Calculated properties

1. substrate-free HfO2 film 6 cation layers thick, cut parallel to the (100) plane of the monoclinic P21/c crystal, in-plane lattice: relaxed, reference area: as cut, surfaces: bare: LDA on r2SCAN+rVV10 geometries (remark: not checked against measurements) surface energy (mean of both faces) 2.03 J/m2, energy relative to the bulk monoclinic (P21/c) phase 574.7 meV per cation, magnitude of the difference between its faces' vacuum levels 0.00 eV
2. Rh2Si in Pnma, (001) surface, outer planes as cut: Rh/Rh/Si/Rh at depths of 0.0/1.0/1.3/2.0 Å, axes: 5.5 × 3.9 × 7.4 Å: rev-vdW-DF2 (remark: not checked against measurements) surface energy (at mid-range chemical potentials) 2.86 J/m2, surface energy (Si-poor limit) 2.69 J/m2, surface energy (Si-rich limit) 3.04 J/m2
3. a free-standing (01-11) film of 3 cation layers cut from hexagonal (P-3m1) La2O3, indexed on a 3.9 × 3.9 × 6.1 Å cell, bare: LDA on r2SCAN+rVV10 geometries (remark: not checked against measurements) surface energy (mean of both faces) 0.88 J/m2, energy relative to the bulk hexagonal (P-3m1) phase 499.2 meV per cation, magnitude of the difference between its faces' vacuum levels 0.00 eV
4. 2-cation-layer free-standing (0001) slab of hexagonal wurtzite GaN (P63mc), 2×2 slab, positive and negative faces covered with OH⁻ and H⁺, respectively, at 3 per 35 Å² each: HSE06 on r2SCAN+rVV10 geometries (remark: not checked against measurements) surface energy (mean of both faces, relative to the crystal and free H2O at 0 K) 0.20 J/m2, energy relative to the bulk wurtzite (P63mc) phase and free H2O at 0 K 112.0 meV per cation
5. T-phase (P42/nmc) ZrO2 (100) film with 8 layers of metal ions and vacuum on both sides, hkl in the 3.6 × 3.6 × 5.2 Å cell setting, 1×2 surface supercell, pristine surfaces: LDA on r2SCAN+rVV10 geometries (remark: not checked against measurements; it may have no barrier to the lower form; only metastable) surface energy (mean of both faces) 1.73 J/m2, energy relative to the bulk monoclinic (P21/c) phase 559.1 meV per cation, magnitude of the difference between its faces' vacuum levels 0.39 eV
6. titanium (Ti) in P63/mmc, no. 194, (01-16) surface, unreconstructed (0001) vicinal: DFT (PBEsol) (remark: not checked against measurements) surface energy 2.25 J/m2; vs experiment: Ti (phase not stated): mean surface energy 1.7 J/m² (high temperature, printed temperature unit doubtful)
7. a free-standing (101) film of 2 cation layers cut from rutile (P42/mnm) TiO2, bare: one-shot HSE06 on r2SCAN+rVV10 orbitals and geometries (remark: not checked against measurements) surface energy (mean of both faces) 0.96 J/m2
8. ruthenium (Ru) in P63/mmc, no. 194, (40-41) surface, unreconstructed stepped surface, (10-10) terraces with closely spaced top two planes, PBEsol minimum-energy edge termination with 8-fold coordinated Ru as its least coordinated atom: r2SCAN+rVV10 on rescaled PBEsol geometries (remark: not checked against measurements; run without spin, though a magnetic state lies lower) surface energy 3.61 J/m2
9. substrate-free Hf0.5Zr0.5O2 film 12 cation layers thick, cut parallel to the (110) plane of the monoclinic P21/c crystal, alternating Hf/Zr atomic layers, clean surfaces: PBEsol on r2SCAN+rVV10 geometries (remark: not checked against measurements) surface energy (mean of both faces) 1.45 J/m2, energy relative to the bulk monoclinic (P21/c) phase 288.8 meV per cation, energy of the crystal that it was cut from relative to the bulk monoclinic (P21/c) phase 0.1 meV per cation, magnitude of the difference between its faces' vacuum levels 0.10 eV
10. a free-standing (11-20) film of 6 cation layers cut from α (corundum, R-3c) Al2O3, indexed on a 4.8 × 4.8 × 13.0 Å cell, with 1 H2O taken up on each face per 36 Å² cell: r2SCAN+rVV10 (remark: this method missed its lab check) surface energy (mean of both faces, relative to the crystal and free H2O at 0 K) 1.40 J/m2, energy change from the bare film (per H2O taken up, negative if favorable) -2.509 eV
11. titanium trialuminide (Al3Ti) in I4/mmm, no. 139, (211) surface, outer planes as cut: Ti/Al/Al/Al at depths of 0.0/0.4/0.8/1.3 Å, axes: 3.8 × 3.8 × 8.6 Å: optB88-vdW//rev-vdW-DF2 (remark: not checked against measurements) surface energy (at mid-range chemical potentials) 2.19 J/m2
12. zirconium trialuminide (ZrAl3) in I4/mmm, no. 139, (001) surface, outer planes as cut: Al/Zr/Al2/Zr at depths of 0.0/0.1/2.2/4.2 Å, axes: 4.0 × 4.0 × 17.3 Å: RPBE//rev-vdW-DF2 (remark: not checked against measurements) surface energy (at mid-range chemical potentials) 1.60 J/m2
13. free-standing β-Ga2O3 (100) slab (C2/m phase) with 2 cation layers, indexing cell: 12.2 × 3.0 × 5.8 Å, adsorbates: none: LDA on r2SCAN+rVV10 geometries (remark: not checked against measurements) surface energy (mean of both faces) 0.74 J/m2, energy relative to the bulk β (C2/m) phase 408.0 meV per cation, magnitude of the difference between its faces' vacuum levels 0.00 eV
14. Pd2Si in P-62m, (10-11) surface, outer planes as cut: PdSi/Si/Pd/Pd at depths of 0.0/0.5/0.7/1.2 Å: rev-vdW-DF2 (remark: not checked against measurements) surface energy (at mid-range chemical potentials) 1.75 J/m2, surface energy (Si-poor limit) 1.81 J/m2, surface energy (Si-rich limit) 1.69 J/m2
15. nickel monoaluminide (NiAl) in Pm-3m, no. 221, (100) surface, outer planes as cut: Al/Ni/Al/Ni at depths of 0.0/1.4/2.9/4.3 Å: rev-vdW-DF2 (remark: not checked against measurements) surface energy (at mid-range chemical potentials) 2.21 J/m2, surface energy (Al-poor limit) 2.46 J/m2, surface energy (Al-rich limit) 1.96 J/m2
16. aluminum (Al) in Fm-3m, no. 225, (465) surface, unreconstructed (111) vicinal: r2SCAN+rVV10 on rescaled PBEsol geometries (remark: not checked against measurements) surface energy 1.19 J/m2; vs experiment: Al (Fm-3m): mean surface energy 0.98 J/m² (solid-vapor surface)
17. NiSi2, (335) surface, fluorite structure, unreconstructed, terrace ending in a whole Si-Ni-Si layer, vicinal to (111), second lowest-energy edge termination in PBEsol at midway chemical potentials, whose least coordinated atom is Si with 5 neighbours, with 1 more Si atom per period than the crystal and its terraces would have: LDA on rescaled PBEsol geometries (remark: not checked against measurements) surface energy (chemical potentials midway between the pure elements' limits) 1.57 J/m2
18. Ir in Fm-3m, (465) surface, unreconstructed, vicinal to (111): LDA on rescaled PBEsol geometries (remark: not checked against measurements) surface energy 3.13 J/m2
19. Ni2Al3(0001) slab in P-3m1, no. 164, outer planes as cut: Al/Al/Ni/Al at depths of 0.0/1.4/2.5/3.2 Å, axes: 4.0 × 4.0 × 4.9 Å: RPBE//rev-vdW-DF2 (remark: not checked against measurements) surface energy (at mid-range chemical potentials) 2.10 J/m2
20. NiSi in Pnma, (001) surface, outer planes as cut: Si/Ni/Ni/Si at depths of 0.0/0.6/1.3/1.9 Å, axes: 5.2 × 3.4 × 5.6 Å: r2SCAN+rVV10//rev-vdW-DF2 (remark: not checked against measurements) surface energy 2.31 J/m2
21. a free-standing (001) film of 3 cation layers cut from rutile (P42/mnm) SnO2, bare: r2SCAN on r2SCAN+rVV10 geometries (remark: not checked against measurements) surface energy (mean of both faces) 2.30 J/m2, energy relative to the bulk rutile (P42/mnm) phase 2159.2 meV per cation, magnitude of the difference between its faces' vacuum levels 0.00 eV
22. dinickel silicide (Ni2Si) in Pnma, no. 62, (111) surface, outer planes as cut: Si/Ni2/Si/Si at depths of 0.0/0.2/0.4/0.6 Å, axes: 5.0 × 3.7 × 7.0 Å: RPBE//rev-vdW-DF2 (remark: not checked against measurements) surface energy (at mid-range chemical potentials) 1.83 J/m2